Simulation summary

1. HfSn2S3Se3 (P3m1, no. 156), As-on-S substitution (site 2 of 3), 1 in every 12 substituted: rMS-RPBEl (remark: doubtful: the moment doesn't fit the electron count, so bands are partly filled on this k-mesh) total spin moment per cell 0.778 Bohr magnetons, maximum atom-resolved spin moment 0.161 Bohr magnetons
2. CaNi5In (C2/m, no. 12): r2SCAN meta-GGA average DOS within approximately ±0.4 eV of the Fermi level 0.870 states/eV per atom, electron spin polarization in an energy window around EF -37.43 %, maximum atom-resolved spin moment 0.470 Bohr magnetons
3. La2Cu3MnGe4 (P-4m2, no. 115), neutral vacancy on the La sublattice, 30-atom supercell: BEEF-vdW average DOS within approximately ±0.4 eV of the Fermi level 0.452 states/eV per atom, electron spin polarization in an energy window around EF 8.29 %, total spin moment per cell 10.53 Bohr magnetons, maximum atom-resolved spin moment 3.491 Bohr magnetons
4. Rh7Pd (Fm-3m, no. 225), Cd-on-Pd substitution, 1 in every 4 substituted: r2SCAN meta-GGA average DOS within approximately ±0.4 eV of the Fermi level 1.447 states/eV per atom
5. LiGdS2 (R-3m): HSE06 hybrid DFT cell volume per atom 20.8 A^3/atom
6. Ca2CuO3 (Immm, no. 71): PBEsol+DMFT largest screened d-shell local moment in the paramagnetic phase 0.749 Bohr magnetons, maximum short-time (τ = 0) d-shell moment 0.905 Bohr magnetons
7. PdNb2S6 (C2/m, no. 12), Br-on-S substitution (site 2 of 3), 1 in every 18 substituted: mBEEF average DOS within approximately ±0.4 eV of the Fermi level 0.163 states/eV per atom
8. WCr3 (Fm-3m, no. 225), (110) face, 10.3 Å thick layer: r2SCAN meta-GGA work function φ 4.83 eV
9. Hg2Ge2P3As (C2, no. 5), Se-on-P substitution (site 2 of 2), 1 in every 12 substituted: r2SCAN+SOC (remark: doubtful: it includes the strain energy of another functional's geometry) substitution energy 0.18 eV
10. Ba3SrMg8 (P3m1): SCAN average DOS within approximately ±0.4 eV of the Fermi level 0.766 states/eV per atom
11. La3Rh2PtSn3 (P-62m): DFT (PBEsol) formation enthalpy -0.95 eV atom⁻¹
12. NiBiO4 (I41md), (110) surface, 7.1 Å film: HSE06 hybrid DFT magnetic moment 0.17 μB per atom
13. YScGa (P4/nmm), Zr substituting for Y, 1 in 8: SCAN+rVV10 average DOS within approximately ±0.4 eV of the Fermi level 1.079 states/eV per atom
14. La2OS2 (Ibam, no. 72), neutral vacancy on the S sublattice, 30-atom supercell: DFT (PBEsol) (remark: doubtful: the moment doesn't fit the electron count, so bands are partly filled on this k-mesh) total spin moment per cell 0.922 Bohr magnetons, maximum atom-resolved spin moment 0.031 Bohr magnetons
15. Heusler ScCu2Al: AM05 average DOS within approximately ±0.2 eV of the Fermi level 0.382 states/eV per atom, ⟨vF⟩ 5.662 10⁵ m/s
16. Mg2RhSi (P6_3/mmc, no. 194), (11-20) face, 10.4 Å thick layer: DFT (PBEsol) specific surface energy 1.45 J/m^2